An O atom (in O2; bonded to O, and to C of the surface) of reacted O2 (turned into CH3O2 (with CH3 from the slab, on Si)) on a-SiO$_{2}$ with 2.1 OSiMe3/nm² and 2.1 OH/nm² (surface coverage 0.69 nm⁻²) was studied in r²SCAN ΔSCF on r²SCAN+rVV10 geometries (remark: not checked against measurements; one small patch, and a learned potential made the glass; the surface is metastable, as it has a lower form; other products may be lower), where its ΔBE_initial(O 1s) vs. O bonded to 2 H in H$_{2}$O(g) equals 1.43 eV.
A surface O atom (bonded to H and La, and to Ta of the adsorbate; donating an H bond to O; 0.3 Å above the adsorbate-free surface's top heavy atom) beside the adsorbed product of the step O-Ta(NMe2)4* + H2O → O-Ta(NMe2)3(OH)* + HNMe2 (earlier: Ta(NMe2)5 binds at O-H and loses NMe2 as HNMe2) on hexagonal La$_{2}$O$_{3}$(0001) hydroxylated to 10.0 OH groups/nm² (surface coverage 0.83 nm⁻²) was studied in r²SCAN ΔSCF on r²SCAN+rVV10 geometries (remark: its lab check passed, but had no case like this; one of several forms of this termination; the surface is metastable, as it has a lower form; the substrate's O line converged slowly; the product may have lower forms), where its ΔBE_initial(O 1s) vs. substrate peak equals 1.10 eV.